| formula | symmetry | system | theory | remark | result | experiment |
|---|---|---|---|---|---|---|
| α-cristobalite SiO<sub>2</sub>(101) surface with 4.9 single silanol groups per nm² | - | C atom (bonded to 3 H and C; one of 6 alike) of intact adsorbed Ga(iPr)3, coverage 0.61 per nm² | PBEsol ΔSCF on r2SCAN+rVV10 geometries | not checked against measurements | core-level C 1s binding-energy shift (relative to C bonded to 3 H and C in gaseous Ga(iPr)3, a mean over 6 such atoms) -0.89 eV | - |
| 4-atom bismuth cluster on the (111) surface of silver | - | lowest heaped or upright form | r2SCAN+rVV10 | - | shortest Bi-Bi bond length in the cluster 3.07 Å; shortest bond length to surface Ag 3.08 Å; net Bader charge of the cluster 0.35 e; total Hirshfeld spin moment of the cluster 0.0 μB; cluster–support adhesion energy, E<sub>adh</sub> (gas-phase cluster fixed in the adsorbed geometry as reference, positive for binding) 2.34 eV | - |
| 4H-silicon carbide | - | O<sub>C</sub>-Sc<sub>Si</sub> pair, on the hexagonal site of C and the quasi-cubic site of Si, net spin 0 μB at charge +1 and 1 μB at charge 0 | HSE06 + one-dimensional multiphonon theory | the carrier changes its orbital on the way; from an extrapolated curve; near or past the s-wave limit, so it only shows fast capture; such values missed their lab check badly, and real capture can be far faster | σ<sub>n</sub>(T = 300 K) for direct multiphonon capture of an electron at a defect of charge +1 1.1e-13 cm²; σ<sub>n</sub>(T = 150 K) for direct multiphonon capture of an electron at a defect of charge +1 2.1e-13 cm²; σ<sub>n</sub>(T = 450 K) for direct multiphonon capture of an electron at a defect of charge +1 7.2e-14 cm²; nonradiative electron capture coefficient at 300 K, direct multiphonon emission, for a center initially in charge state +1 2.1e-06 cm³/s; local Arrhenius activation energy of the electron-capture cross-section σ<sub>n</sub> at about 300 K, trap charge +1 before capture -0.03 eV | - |
| wurtzite beryllia | - | B<sub>Be</sub> center, net spin 0 μB at charge -1 and 1 μB at charge -2 | HISS | it has rearranged away from the named sites; one charge is never the lowest (negative U); one vibration describes it poorly; from an extrapolated curve; such barriers missed their lab check, and real ones can be far lower | Marcus barrier for electron capture in charge state -1 0.35 eV | - |
| alpha-Al2O3 | R-3c | Li on Al's site, net spin 0 μB at charge 0 and 1 μB at charge -1 | HISS + one-dimensional multiphonon theory with HSE06 coupling | one vibration describes it poorly; other routes probably dominate; such values missed their lab check badly, and real capture can be far faster | σ<sub>p</sub>(T = 300 K) for direct multiphonon capture of a hole at a defect of charge -1 1.8e-24 cm² | - |
| amorphous In-Ga-Zn oxide (In:Ga:Zn = 5:1:6) | - | O atom (bonded to 2 In and 2 Zn; 3.26 Å from the defect) at an O vacancy (charge 0; the missing O was bonded to 1 In and 2 Zn; nearest metals In at 1.3 Å, Zn at 1.7 Å, Zn at 2.7 Å, Zn at 2.8 Å and Zn at 3.2 Å) | DFT (r2SCAN) | not checked against measurements; a learned potential made the glass; includes a lasting rearrangement of the glass; with the core hole its sign may differ | initial-state oxygen 1s core-electron binding energy minus its mean value in the film without defects -0.07 eV; initial-state contribution to the O 1s binding energy shift, referenced to the same atom with no defect present -0.11 eV | - |
| amorphous In-Ga oxide (In:Ga = 1:2) | - | Ga atom (with a share of the trapped electrons; neighbours O at 1.84 and 2.07 Å; nearest metal In at 2.75 Å; 0.8 Å from the defect) at an O vacancy with one H 2.7 Å away (charge -1; as H on metal; the missing O was bonded to 1 In and 2 Ga; the metals nearest to the vacant site are Ga at 0.8 Å, In at 2.3 Å, Ga at 2.8 Å, Ga at 3.2 Å and Ga at 3.5 Å) | HSE06 on r2SCAN geometries | such values missed their lab check; a learned potential made the glass; metals trap two of the electrons, and in HSE06 such forms are almost never as stable as charge +1; the sign means little, as η is near 1 | gallium-71 quadrupolar coupling C_Q -44.8 MHz; electric field gradient asymmetry parameter 0.93 | - |
| wurtzite gallium(III) nitride | - | F<sub>N</sub>-Sc<sub>Ga</sub> pair, net spin 1 μB at charge +1 and 0 μB at charge 0 | HISS | one charge is never the lowest (negative U); it has rearranged away from the named sites; such barriers missed their lab check, and real ones can be far lower | ΔE<sub>b</sub> for electron capture, q = +1 (classical, from potential energy curves along the configuration coordinate) 0.00 eV; Marcus barrier for electron capture in charge state +1 0.00 eV; classical hole capture barrier at charge 0 from the configuration coordinate diagram 0.83 eV; Marcus barrier for hole capture in charge state 0 0.75 eV | - |
| amorphous phase of GeSe | - | reaction Ge-Se + HF → Ge-F + H-Se of one molecule with one Ge-Se bond, at one 2.37 Å bond picked as typical, with the attacked Ge bonded to 2 Se and 2 Ge, and the leaving Se to 2 Ge at an angle of 107° to the bond | rev-vdW-DF2 on r2SCAN+rVV10 geometries | not checked against measurements; a learned potential made the glass; other bonds change too | reactant complex energy with respect to the isolated molecule and the empty glass 0.35 eV | - |
| a shorted capacitor of polar (Pca21) HfO2 (111) between Ru(0001) electrodes | - | 6 cation planes thick, hcp Ru strained to fit the film, abrupt single-domain model, polarization counted from cubic fluorite, with 1/2 F added for each outermost cation at its top interface, polarized toward the top interface | r2SCAN+rVV10 | the same calculation in HSE06 missed its lab check | n-type Schottky barrier with polarisation pointing away from the interface 2.18 eV; Φ<sub>n</sub> (P pointing toward the interface) 2.26 eV; Φ<sub>p</sub> (P pointing away from the interface) 2.83 eV; hole SBH at the interface on the head side of the polarization vector 2.75 eV | - |
| gas-phase ligand-exchange reaction TaH(CH<sub>3</sub>)<sub>2</sub>Cl<sub>2</sub> + SiH<sub>4</sub> → TaH<sub>2</sub>(CH<sub>3</sub>)Cl<sub>2</sub> + SiH<sub>3</sub>CH<sub>3</sub> | - | - | PW6B95-D3(BJ)//ωB97X-D3(BJ) | not checked against measurements | enthalpy of reaction at 298 K 8.6 kJ mol⁻¹ | - |
| amorphous Ga-Zn oxide (Ga:Zn = 1:2) | - | O atom (bonded to 2 Ga and 1 Zn; 2.67 Å from the defect) at an O vacancy with one H 3.8 Å away (charge -1; as H on metal; the missing O was bonded to 2 Ga and 1 Zn; the metals nearest to the vacant site are Zn at 1.7 Å, Ga at 1.8 Å, Zn at 2.1 Å, Zn at 2.4 Å and Zn at 2.8 Å) | DFT (r2SCAN) | such values missed their lab check; a learned potential made the glass; metals trap two of the electrons, and in HSE06 such forms are almost never as stable as charge +1 | ¹⁷O quadrupole coupling C_Q (eQV_zz/h) 4.13 MHz; electric field gradient asymmetry parameter 0.42 | - |
| lone Mn ad-atom on Ni(100) | - | - | transition-state theory on RPBE | the same calculation in r2SCAN+rVV10 missed its lab check on barriers | adatom hop rate per path along the easy diffusion direction at 25 °C 46000 s⁻¹; adatom hop rate per path along the easy diffusion direction at 100 °C 1.7e+06 s⁻¹; adatom hop rate per path along the easy diffusion direction at 250 °C 1.1e+08 s⁻¹; adatom hop rate per path along the easy diffusion direction at 400 °C 1.1e+09 s⁻¹ | - |
| O-doped Au Σ5 (310)[001] symmetric tilt grain boundary (fcc) | - | one solute atom per 0.54 nm² | DFT-PBEsol | only its sign in r2SCAN was checked against measurements; may depend strongly on the coverage | solute-induced change in the work of separation per solute atom in the Rice-Wang model, lowest-energy site on either fracture surface (negative = embrittling) -1.04 eV | - |
| C-for-Si substitution near the SiO<sub>2</sub>/Si<sub>3</sub>N<sub>4</sub> interface | - | 1.8 Å into the amorphous SiO2 from interface 2, at a site bonded to 1 N + 3 O | DFT (r2SCAN) | one site in one model; includes a wider rearrangement of the stack; its depth differs with its charge; the same calculation in HSE06 missed its lab check | Hubbard U of the defect level, U_eff, with q = -1 as the middle charge state -3.07 eV | - |
| silicon-I | - | Pt<sub>Si</sub>-S<sub>Si</sub> pair, in its lowest form at each charge | DFT (r2SCAN) | - | lowest of the three principal elastic dipole components, charge +2, Fermi level pinned to the VBM (positive = lattice dilation) -7.8 eV; elastic dipole tensor, middle principal component, q = +2, E<sub>F</sub> at VBM, positive if the defect expands the lattice -7.8 eV; largest elastic dipole eigenvalue at charge +2, Fermi energy at the valence-band maximum (positive if the lattice expands) 9.9 eV | - |
| Al(CH<sub>3</sub>)<sub>2</sub> adsorbate on the Al-terminated (100) surface of RuAl precovered with 2.5 C₂H₅C₅H₄ per nm² | - | 1.61 nm² cell | r2SCAN+rVV10//rev-vdW-DF2 | the same calculation in rev-vdW-DF2 missed its lab check on clean surfaces; the layer rearranges into a higher form than its reference, and a lower one may exist; an adsorbed state may be short-lived; the search may have missed a lower arrangement of the layer | formation energy (reference species: Al(s), CH<sub>4</sub>(g), H<sub>2</sub>(g)) 1.40 eV | - |
| an O vacancy near the interface of HfO2/SiO2 on Si(001) (model 2) | - | 2.0 Å into the amorphous HfO2 from interface 3, the second interface of SiO2 with HfO2, at a site bonded to 3 Hf | hybrid DFT (HSE06) | one site in one model; a metastable level; a nearby site is lower; a lower state of another sort isn't counted; this method missed its lab check | energy of the +1/0 charge transition level above the valence-band maximum of silicon 0.70 eV; distance of the (+1/0) trap level below E<sub>C</sub> of Si 0.43 eV; E(+1/0) − E<sub>V</sub>, with E<sub>V</sub> of amorphous HfO<sub>2</sub> 3.59 eV; trap depth below the conduction band of amorphous HfO<sub>2</sub>, +1/0 transition 1.97 eV; E(+1/0) − E<sub>V</sub>, with E<sub>V</sub> of amorphous SiO<sub>2</sub> 4.28 eV; trap depth below the conduction band of amorphous SiO<sub>2</sub>, +1/0 transition 3.19 eV | - |
| gaseous Si(vinyl)2 | - | name: divinylsilicon | binary-encounter-Bethe (BEB) theory on G0W0 levels//ωB97X-D3(BJ) | not checked against measurements | Maxwellian EII rate coefficient at kT_e = 2 eV 7.3e-16 m³/s; Maxwellian EII rate coefficient at kT_e = 3 eV 4.7e-15 m³/s; Maxwellian EII rate coefficient at kT_e = 5 eV 2.6e-14 m³/s; Maxwellian EII rate coefficient at kT_e = 10 eV 1.2e-13 m³/s | - |
| reaction of one gaseous WO<sub>2</sub>Cl<sub>2</sub> with 3 gaseous SiH<sub>4</sub> to give solid tungsten plus one gaseous SiCl<sub>2</sub>, 2 gaseous SiO and 6 gaseous H<sub>2</sub> | - | - | ωB97M(2) with measured sublimation enthalpies | the same calculation in ωB97M-V missed its lab check | ΔH<sub>rxn</sub>(298 K) 3.21 eV | - |
| aqueous cleavage of the Si-O bond of Si-OH at a corner of the cube Si8O12, whose other corners bear H (a cluster model of SiO2) by H3PO4 | - | 3 further explicit waters, etchant at 1 mol/L, associative path | PBE0-D3(BJ)/SMD//B3LYP-D4 | this method missed its lab check; the change with temperature is unreliable; a structure keeps a stray imaginary mode; the vibrations don't confirm a saddle | log10 k (Eyring, per bond, k in s⁻¹, 80 °C, 1 M etchant) -0.2; log10 k (Eyring, per bond, k in s⁻¹, 160 °C, 1 M etchant) 0.0 | - |
| bare CoSi2(111), ending in a Si-Co-Si trilayer | - | ordered monolayer of the thiol C8H18S (R-SH → RS* + ½ H2, R = octyl), 3.28 molecules per nm², 2 per cell | rev-vdW-DF2 | - | count of tail torsion angles in the gauche state 0 per cell; number of adsorbate–surface bonds averaged over the molecules 2 per molecule; average distance from the adsorbate's S to the surface Si atoms it is bonded to 2.24 Å; average distance from the adsorbate's S to the surface Co atoms it is bonded to 2.30 Å | - |
| (100) surface of Si<sub>0.5</sub>Ge<sub>0.5</sub>, reconstructed p(2×2) with buckled dimers and initially bare, after adsorbing 13.1 O per square nanometre | - | removal of one surface atom as SiO(g), 1.23 nm² cell | r2SCAN+rVV10 | not checked against measurements; a rebuilt layer, which a real surface needn't reach; an upper bound; one random arrangement of the alloy | ΔE<sub>removal</sub> at the most favorable site found, with any ligands drawn from the surface 5.37 eV | - |
| intermediate of the gas-phase ligand exchange Ta(CH3O)5 + SiH3N(CH3)2 → Ta(N(CH3)2)(CH3O)4 + SiH3OCH3 | - | singlet, with both the old and the new bonds | ωB97X-D3(BJ) | - | r(Si–O) for the bond made in the reaction 1.98 Å; Mayer bond index of the Si-O bond that the reaction creates 0.46 | - |
| the reaction Al(CH3)2Cl* → Al(CH3)2* + Cl* on Al-terminated θ-CuAl2(001) precovered with 3.8 (Cp) per nm² | - | 1.83 nm² cell | rev-vdW-DF2 | this method missed its lab check on clean surfaces' barriers; the barrier may be far too high, as the path may not begin at the reactant's lowest pose; the surface itself rearranges; the layer rearranges into a higher form than its reference, and a lower one may exist; the search may have missed a lower arrangement of the layer; any barrier to entering the layer is left out; only an estimate, as no saddle converged | apparent activation barrier, referenced to the gas-phase reactant 0.28 eV | - |
| substitutional P on the Mo site in amorphous Mo<sub>2</sub>C | - | mean over sites | DFT (r2SCAN) | a learned potential made the glass | Bader charge on the P atom -0.93 e; Bader atomic volume of P 15.7 Å^3; magnetic moment per P atom 0 μB; separation of the phosphorus atom from its closest neighbor 2.44 Å | - |
| wurtzite aluminum nitride | P6<sub>3</sub>mc | Zr<sub>Al</sub>-H<sub>i</sub> pair, charge +1, spin 1/2, about Cs symmetry, nucleus: Al with 4 N at 1.88 to 1.90 Å, 3.63 Å from the atom with the most spin | DD-PBE0 on HSE06 geometries | this charge is never the stable one; the sign means little, as η is near 1 | aluminum-27 nuclear quadrupole coupling eQV_zz/h -1.69 MHz | - |
| Mo(NH<sub>3</sub>)P(PF<sub>3</sub>)<sub>3</sub>* dissociation to Mo(NH<sub>3</sub>)P(PF<sub>3</sub>)<sub>2</sub>* + PF<sub>3</sub>* on β-Mo<sub>2</sub>N(001) (Mo/N termination) | - | - | harmonic transition-state theory on RPBE//rev-vdW-DF2 | - | log10(k<sub>f</sub>/s⁻¹) at 200 °C 5.6; log10(k<sub>f</sub>/s⁻¹) at 300 °C 7.1; log10(k<sub>f</sub>/s⁻¹) at 400 °C 8.2; log₁₀(k_−1/s⁻¹), reverse step, per site with θ = 1 for each reacting adsorbate, T = 300 °C -1.5 | - |
| Zn in place of one Si atom 5.4 Å below the Si-terminated C49-TiSi2(021) surface | - | axes a < c < b | BEEF-vdW on rescaled rev-vdW-DF2 geometries | the same calculation in rev-vdW-DF2 missed its lab check on pure metals; the real surface would probably be partly covered by its own adatoms | substitutional formation energy E<sub>form</sub> (Zn supplied by solid zinc, Si removed to solid silicon) 0.64 eV | - |
| arsenic vacancy near the interface of (110)-oriented GaAs with HfO<sub>2</sub> | - | 5.0 Å into the GaAs from interface 1, the upper (110) face of GaAs against HfO2, at a site bonded to 4 Ga | TASK | one site in one model; shallow levels aren't counted; the defect moves or rebonds away from this site | q(E<sub>F</sub> = E<sub>VBM</sub>), GaAs 1 e; lowest-energy charge state with the Fermi level at the GaAs CBM -3 e | - |
| rock salt magnesia | - | Al<sub>Mg</sub>-Li<sub>Mg</sub> pair, charge 0, atom: Li with 6 O at 2.13 to 2.18 Å, part of the defect | DFT (r2SCAN) | - | QTAIM atomic charge of Li in the ground state 0.86 e | - |
| VC | Fm-3m | (110) surface, 16.1 Å slab, with a stepped cut in a cell of 4.14 × 5.86 Å | DFT (r2SCAN) | r2SCAN probably overstates the clean faces' magnetism; the slab has begun to turn into another phase | workfunction 4.2 eV | VC (Fm-3m): work function = 3.85 eV (298 K) |